| compound | symmetry | system | theory | remark | equilibrium activation energy for diffusion by the Rh vacancy mechanism, relative to its most stable site (Rh-rich limit) [eV] | Al-rich equilibrium activation enthalpy of diffusion via V_Rh, with its most stable site as the zero of energy [eV] |
|---|---|---|---|---|---|---|
| cubic AlRh | Pm-3m | titanium impurity atoms dissolved, element-rich limits at μ<sub>i</sub> = μ<sub>i</sub>(pure element) or where a vacancy formation energy reaches zero, other compounds neglected | RPBE on r²SCAN geometries | the same calculation in r2SCAN missed its lab check; this route is in doubt | 8.12 | 3.36 |